Computed values

crystal	space group	method	formation energy [eV per atom]
Cd3Sc3Sb3SeS2	Cm	PET-OMat-S (machine-learned potential)	-0.59
Hg2Ge2P3Bi	#5	HSE06	0.08